DFT results

RbHg3Br7 (C2/m) | r2SCAN+rVV10 | rigidity modulus: 7 GPa | Young's modulus E: 18 GPa